freestanding (110)-oriented rutile SnO₂ (P42/mnm) film 4 cation layers thick, 2×1 cell, with 4 HF taken up on each face per 43 Å² cell / r²SCAN on r²SCAN+rVV10 geometries (remark: not checked against measurements) / γ_surf (mean of both faces, relative to the crystal and free HF at 0 K) -0.72 J m⁻² / relative energy (bulk P42/mnm rutile plus free HF at 0 K taken as zero) -241.9 meV per cation / energy of adsorption on the initially bare film, per HF (negative when energetically favoured) -1.358 eV
isolated slab with 4 metal-atom layers built from bulk non-polar Pbcn HfO₂ in the (100) orientation, indexed on a 4.9 × 5.7 × 5.2 Å cell, bare / LDA on r²SCAN+rVV10 geometries (remark: not checked against measurements; it may have no barrier to the lower form; only metastable) / γ_surf (mean of both faces) 2.12 J m⁻² / ΔE_tot w.r.t. the bulk P21/c phase 1169.0 meV per cation / unsigned vacuum potential jump ΔV_vac between opposite faces 0.00 eV
antipolar o-Hf₀.₅Zr₀.₅O₂ (100) film (Pbca, freestanding, 6 cation layers thick), indexed on a 10.0 × 5.2 × 5.1 Å cell, Hf and Zr in alternate planes, with 2 × (O added as a peroxide) on each face per 27 Å² cell / PBEsol on r²SCAN+rVV10 geometries (remark: not checked against measurements) / γ_surf (mean of both faces, relative to the crystal and free O2 at 0 K) 1.88 J m⁻² / E_rel w.r.t. monoclinic P21/c bulk and O₂(g) at 0 K 558.6 meV per cation / ΔE_bulk of the parent phase relative to the m-phase (P21/c) 40.9 meV per cation / unsigned vacuum potential jump ΔV_vac between opposite faces 0.01 eV
free-standing (01-11) La₂O₃ slab (hexagonal, P-3m1) comprising 6 cation layers, indexed on a 3.9 × 3.9 × 6.1 Å cell, 2×1 cell, with 2 × (O added as a peroxide) on each face per 55 Å² cell / PBEsol on r²SCAN+rVV10 geometries (remark: not checked against measurements) / γ_surf (mean of both faces, relative to the crystal and free O2 at 0 K) 0.46 J m⁻² / relative energy with respect to bulk hexagonal P-3m1 and gas-phase O₂ at 0 K 131.4 meV per cation / ΔE_rxn for bare film + O₂ → surface peroxide, per O added (negative if exothermic) -0.442 eV / unsigned vacuum potential jump ΔV_vac between opposite faces 0.00 eV
Co [P6₃/mmc], (0001) face, unreconstructed / RPBE on rescaled PBEsol geometries (remark: not checked against measurements) / γ_surf 1.86 J m⁻² [observed: Co (Fm-3m): mean surface energy = 2.282 J/m² (high temperature, near melting point)]
a free-standing (010) film of 10 cation layers cut from β (C2/m) Ga2O3, indexed on a 12.2 × 3.0 × 5.8 Å cell, with 2 × (3 O replaced by 2 N) on each face per 69 Å² cell / r²SCAN+rVV10 (remark: not checked against measurements; it may have no barrier to the lower form; only metastable) / γ_surf (mean of both faces, relative to the crystal and free NH3 and H2O at 0 K) 3.47 J m⁻² / energy relative to the bulk β (C2/m) phase and free NH3 and H2O at 0 K 749.3 meV per cation / energy to replace 3 O of the bare film with 2 N, using NH₃ and producing H₂O (negative if favored) 3.650 eV / ΔE above the lowest-energy configuration found for the same film 10 meV per cation / unsigned vacuum potential jump ΔV_vac between opposite faces 0.03 eV
freestanding ZrO₂ membrane with (001) faces and 5 cation layers, derived from the tetragonal P42/nmc polymorph, indexed on a 3.6 × 3.6 × 5.2 Å cell, bare / r²SCAN+rVV10 (remark: not checked against measurements; it may have no barrier to the lower form; only metastable) / γ_surf (mean of both faces) 1.64 J m⁻² / ΔE_tot w.r.t. the bulk P21/c phase 590.3 meV per cation / ΔE above the lowest-energy configuration found for the same film 4 meV per cation / unsigned vacuum potential jump ΔV_vac between opposite faces 0.01 eV
substrate-free cubic CeO₂ film (Fm-3m fluorite phase, (111) orientation, 5 cation layers), with 1 × (O replaced by 2 Cl) on each face per 51 Å² cell / PBEsol on r²SCAN+rVV10 geometries (remark: not checked against measurements) / γ_surf (mean of both faces, relative to the crystal and free HCl and H2O at 0 K) 0.33 J m⁻² / energy relative to the bulk cubic (fluorite, Fm-3m) phase and free HCl and H2O at 0 K 104.8 meV per cation / total-energy change per oxygen atom of the bare film replaced by 2 Cl, with uptake of HCl and release of H₂O (exothermic if negative) -1.584 eV / unsigned vacuum potential jump ΔV_vac between opposite faces 0.00 eV
freestanding AlN thin film with (100) surfaces and 8 cation layers derived from the Fm-3m rocksalt structure, 2×2 cell, with 2 H2O taken up on each face per 32 Å² cell / one-shot HSE06 on r²SCAN+rVV10 orbitals and geometries (remark: the same calculation in r2SCAN+rVV10 missed its lab check; it may have no barrier to the lower form; only metastable) / γ_surf (mean of both faces, relative to the crystal and free H2O at 0 K) -0.53 J m⁻² / energy of adsorption on the initially bare film, per H₂O (negative when energetically favoured) -2.043 eV
TiN [Fm-3m], (7 11 9) surface, unreconstructed, vicinal to N-ended (111), lowest-energy edge termination in PBEsol at midway chemical potentials, whose least coordinated atom is N with 3 neighbours, with 1 fewer N atom per period than the crystal and its terraces would have / RPBE on rescaled PBEsol geometries (remark: not checked against measurements; a single point with large forces left, so relaxing it would change the energy) / γ_surf (chemical potentials midway between the pure elements' limits) 2.52 J m⁻²
Ni [Fm-3m], (354) face, unreconstructed, vicinal to (111) / RPBE on rescaled PBEsol geometries (remark: not checked against measurements) / γ_surf 1.90 J m⁻² [observed: Ni (Fm-3m): mean surface energy = 1.94 J/m² (at melting point, in vacuum, zero creep)]
a free-standing (100) film of 12 cation layers cut from α-PbO2-type (Pbcn) GeO2, indexed on a 4.3 × 5.3 × 4.8 Å cell, bare / r²SCAN on r²SCAN+rVV10 geometries (remark: not checked against measurements) / γ_surf (mean of both faces) 1.81 J m⁻² / relative energy with respect to the bulk rutile phase (P42/mnm) 347.9 meV per cation / bulk energy of the corresponding polymorph with respect to rutile (P42/mnm) 108.8 meV per cation / unsigned vacuum potential jump ΔV_vac between opposite faces 0.00 eV
a free-standing (110) film of 10 cation layers cut from zinc blende (F-43m) GaN, indexed on a 4.5 × 4.5 × 4.5 Å cell, 2×2 cell, with 3 H2O taken up on each face per 57 Å² cell / LDA on r²SCAN+rVV10 geometries (remark: the same calculation in r2SCAN+rVV10 missed its lab check) / γ_surf (mean of both faces, relative to the crystal and free H2O at 0 K) -0.11 J m⁻² / energy of adsorption on the initially bare film, per H₂O (negative when energetically favoured) -2.665 eV
freestanding ZnO thin film with (0001) orientation and 7 cation layers derived from the wurtzite structure (P63mc), 2×2 cell, with 2 × (OH⁻ added on the positive face and H⁺ added on the negative face) per 36 Å² cell / r²SCAN+rVV10 (remark: not checked against measurements) / γ_surf (mean of both faces, relative to the crystal and free H2O at 0 K) 0.61 J m⁻² / formation energy from bulk wurtzite (P63mc) and free H₂O molecules at 0 K 99.1 meV per cation / reaction energy relative to the bare film per pair of charges added to the surfaces, with uptake of H₂O (negative if favorable) -3.299 eV